Compound & Space group & Case & Functional & Result \\
\hline
CeTeF & No. 129 & - & PBEsol & net magnetization 0.33 μB per atom \\
WV$_2$O$_5$N & No. 35 & close pair & PET-OMat-S (machine-learned potential) & defect–defect interaction energy (negative if attractive) -0.097 eV \\
copper germanium sulphide(100) & No. 36 & 11.0 Å film & r²SCAN+rVV10 & EA 4.09 eV \\
ZrVSe$_4$ & No. 4 & neutral interstitial Zr, 24-atom cell & AM05 & density of states within about 0.4 eV of the Fermi energy 0.475 states/eV per atom; DOS spin polarization near E$_F$ 39.05 %; net μ$_{spin}$ per cell 5.731 μ_B; largest on-site spin moment 1.683 μ_B \\